We ran PBE0 on an As dopant on a Se site (AsSe) (site 1 of 4) in W3MoSe8 (P-6m2) (1/24 substitution) (remark: doubtful) and found that its total spin moment m_s of the cell is 0.500 μB and its largest atomic spin magnetic moment is 0.164 μB.

When neutral Mn on the Co site (MnCo) in MnCoF4 (Cmm2) (24-atom simulation cell) is calculated with PBE, the total spin moment m_s of the cell is 2 μB and the largest atomic spin magnetic moment is 4.449 μB.

We ran PBEsol on the neutral Y vacancy (VY) (site 1 of 2) in SmY (P-6m2) (32-atom simulation cell) and found that its total spin moment m_s of the cell is 0.432 μB and its largest atomic spin magnetic moment is 6.044 μB.

When Fe substituting for Mo in WMoS2Se2 (P3m1) (1 in 4) is calculated with PBE, the total spin moment m_s of the cell is 2 μB and the largest atomic spin magnetic moment is 1.953 μB.

We ran PBEsol on a S dopant on a Cl site (SCl) (site 2 of 2) in Mg4AsCl5 (P31m) (1/15 substitution) and found that its total spin moment m_s of the cell is 0.998 μB and its largest atomic spin magnetic moment is 0.213 μB.

We ran r2SCAN on a neutral H interstitial (H_i) in potassium chromite (C2/m) (32-atom simulation cell) and found that its total spin moment m_s of the cell is 1 μB.

We ran LDA on a neutral native Li interstitial (Li_i) in ferroelectric lithium tantalate (40-atom simulation cell) (remark: doubtful) and found that its total spin moment m_s of the cell is 0.014 μB and its largest atomic spin magnetic moment is 0.003 μB.

When a Sb dopant on a S site (SbS) in a sheet of germanium monosulfide (6.25% Sb doping) is calculated with LDA (remark: doubtful), the total spin moment m_s of the cell is 0.491 μB and the largest atomic spin magnetic moment is 0.048 μB.

We ran mBJ on a Nb dopant on a Cr site (NbCr) in C40 chromium disilicide (1/9 substitution) (remark: doubtful: the moment doesn't fit the electron count, so bands are partly filled on this k-mesh) and found that its total spin moment m_s of the cell is 0.805 μB and its largest atomic spin magnetic moment is 0.192 μB.

When the neutral As vacancy (VAs) in SrMn2As2 (P-3m1) (-1.6% biaxial strain in the (0001) plane of the ordered structure, 30-atom supercell) is calculated with PBE, the total spin moment m_s of the cell is 0.118 μB and the largest atomic spin magnetic moment is 3.719 μB.

When a neutral Mg vacancy (site 2 of 4) in Mg4SnGeSi2N8 (P1) (32-atom cell) is calculated with PBEsol, the total spin moment m_s of the cell is 2 μB and the largest atomic spin magnetic moment is 0.308 μB.

We ran r²SCAN+D3(BJ) on a Cl dopant on a S site (ClS) (site 3 of 3) in Hf2S3Se (P3m1) (1/12 substitution) (remark: doubtful: the moment doesn't fit the electron count, so bands are partly filled on this k-mesh) and found that its total spin moment m_s of the cell is 0.548 μB and its largest atomic spin magnetic moment is 0.067 μB.

When Hg substituting for B in Na3BN2 (P21/c) (1 in 4) is calculated with PBEsol, the total spin moment m_s of the cell is 1 μB and the largest atomic spin magnetic moment is 0.362 μB.

When an In dopant on a Si site (InSi) in wurtzite silicon carbide (1/18 substitution) is calculated with HSE06 (remark: doubtful), the total spin moment m_s of the cell is 0.000 μB and the largest atomic spin magnetic moment is 0.000 μB.

When an In dopant on a Mo site (InMo) in a sheet of molybdenum disulfide (1/12 substitution) is calculated with PBE (remark: doubtful: the moment doesn't fit the electron count, so bands are partly filled on this k-mesh), the total spin moment m_s of the cell is 1.5 μB and the largest atomic spin magnetic moment is 0.161 μB.

When a Li dopant on a Zn site (LiZn) in Mg3ZnO4 (Pm-3m) (1/8 substitution) is calculated with PBEsol (remark: doubtful), the total spin moment m_s of the cell is 0.197 μB and the largest atomic spin magnetic moment is 0.007 μB.

When the neutral Sb vacancy (VSb) in Co2Sb (P4/nmm) (24-atom simulation cell) is calculated with PBEsol (remark: doubtful), the total spin moment m_s of the cell is 17.6 μB.

We ran SCAN on a neutral Ge vacancy (site 4 of 6) in Sn5SiGe6 (P3m1) (36-atom cell) (remark: doubtful) and found that its total spin moment m_s of the cell is 0.425 μB and its largest atomic spin magnetic moment is 0.026 μB.

We ran PBE on a neutral O vacancy in Co3O4 (I41/amd) (28-atom cell) (remark: doubtful: the cells may be in different spin or electronic states, so their differences needn't come from the stated change) and found that its total spin moment m_s of the cell is 12 μB.

When the neutral Mg vacancy (VMg) (site 2 of 4) in Mg7ZnS8 (Cmmm) (32-atom simulation cell) is calculated with PBE (remark: doubtful: the moment doesn't fit the electron count, so bands are partly filled on this k-mesh), the total spin moment m_s of the cell is 1.474 μB and the largest atomic spin magnetic moment is 0.193 μB.

We ran PBEsol on a P dopant on a Se site (PSe) (next to 1 Cd and 3 Mg) in MgCdSe2 (P3m1) (5.56% P doping) (remark: doubtful) and found that its total spin moment m_s of the cell is 0.487 μB and its largest atomic spin magnetic moment is 0.210 μB.

When a neutral Al interstitial in Al4Se3S (P3m1) (32-atom cell) is calculated with LDA (remark: doubtful), the total spin moment m_s of the cell is 0.261 μB and the largest atomic spin magnetic moment is 0.013 μB.

When a neutral native Ga interstitial (Ga_i) in InGa3AlAs5 (Cm) (30-atom simulation cell) is calculated with vdW-DF-cx (remark: doubtful), the total spin moment m_s of the cell is 0.166 μB and the largest atomic spin magnetic moment is 0.014 μB.

We ran PBE on a P dopant on an O site (PO) in bismuth oxysulfide (I4/mmm) (1/10 substitution) (remark: doubtful) and found that its total spin moment m_s of the cell is 0.410 μB and its largest atomic spin magnetic moment is 0.066 μB.

We ran r2SCAN on the neutral Zr vacancy (VZr) in monoclinic zirconia (P21/c) (24-atom simulation cell) and found that its total spin moment m_s of the cell is 4 μB and its largest atomic spin magnetic moment is 0.810 μB.

When a neutral Mg vacancy (site 3 of 4) in MgZnO2 (P3m1) (48-atom cell) is calculated with PBE (remark: doubtful: the moment doesn't fit the electron count, so bands are partly filled on this k-mesh), the total spin moment m_s of the cell is 1.585 μB and the largest atomic spin magnetic moment is 0.241 μB.

We ran r2SCAN on a neutral I vacancy in Sr2H3I (P-3m1) (24-atom cell) and found that its total spin moment m_s of the cell is 1 μB and its largest atomic spin magnetic moment is 0.018 μB.

When a neutral native O interstitial (O_i) in ScBi2FeO6 (R3) (30-atom simulation cell) is calculated with r²SCAN+rVV10 (remark: not the ground state), the total spin moment m_s of the cell is 15 μB and the largest atomic spin magnetic moment is 3.864 μB.

When the neutral Tl vacancy (Vac_Tl) in TlVC2 (R3m) (28-atom simulation cell) is calculated with BLYP (remark: doubtful: the moment doesn't fit the electron count, so bands are partly filled on this k-mesh), the total spin moment m_s of the cell is 0.791 μB and the largest atomic spin magnetic moment is 0.151 μB.

When the neutral As vacancy (VAs) (next to 1 Al and 3 Ga) in Ga2AlAs3 (Cm) (30-atom simulation cell) is calculated with PBEsol (remark: doubtful), the total spin moment m_s of the cell is 0.089 μB and the largest atomic spin magnetic moment is 0.011 μB.

When the neutral F vacancy (VF) (site 1 of 3) in MnFe3F8 (Cmmm) (24-atom simulation cell) is calculated with PBEsol+U (remark: not the ground state), the total spin moment m_s of the cell is 33 μB and the largest atomic spin magnetic moment is 4.676 μB.

When Te substituting for I in AgO4I (I-42m) (under -1% of biaxial strain in the (001) plane (on the ordered crystal's own axes), 25% Te) is calculated with r2SCAN (remark: doubtful), the total spin moment m_s of the cell is 1 μB and the largest atomic spin magnetic moment is 0.198 μB.